{"formula": "HfTaC2", "sg": "P4/mmm", "xc": "PBE", "ρλ perpendicular to the c-axis [10⁻¹⁶ Ω m²]": 10.26, "ρλ along the c-axis [10⁻¹⁶ Ω m²]": 9.175}
{"formula": "Pt3Pd", "sg": "P4/mmm", "case": "at the lattice parameters of PdNi3", "xc": "PBEsol", "ρλ perpendicular to the c-axis [10⁻¹⁶ Ω m²]": 3.319, "ρλ along the c-axis [10⁻¹⁶ Ω m²]": 3.367}
{"formula": "WC-type molybdenum monocarbide", "xc": "RPBE", "ρλ perpendicular to the c-axis [10⁻¹⁶ Ω m²]": 15.24, "ρλ along the c-axis [10⁻¹⁶ Ω m²]": 18.43}
{"formula": "sudburyite (palladium monoantimonide)", "case": "at 4 GPa", "xc": "PBEsol", "ρλ perpendicular to the c-axis [10⁻¹⁶ Ω m²]": 10.19, "ρλ along the c-axis [10⁻¹⁶ Ω m²]": 10.18}
{"formula": "calcium subnitride", "sg": "R-3m", "case": "at 1.5 GPa", "xc": "PBE", "ρλ perpendicular to the c-axis [10⁻¹⁶ Ω m²]": 21.83, "ρλ along the c-axis [10⁻¹⁶ Ω m²]": 212.1}
{"formula": "CoRu3", "sg": "P-6m2", "xc": "PBEsol", "remark": "doubtful", "ρλ perpendicular to the c-axis [10⁻¹⁶ Ω m²]": 4.838, "ρλ along the c-axis [10⁻¹⁶ Ω m²]": 6.252, "spin polarisation near the Fermi level [%]": -11.50}
{"formula": "Ti2AgAl", "sg": "P4/mmm", "xc": "PBE", "ρλ perpendicular to the c-axis [10⁻¹⁶ Ω m²]": 7.271, "ρλ along the c-axis [10⁻¹⁶ Ω m²]": 16.86}
{"formula": "hexagonal yttrium disilicide", "xc": "PBEsol", "ρλ perpendicular to the c-axis [10⁻¹⁶ Ω m²]": 6.794, "ρλ along the c-axis [10⁻¹⁶ Ω m²]": 11.11}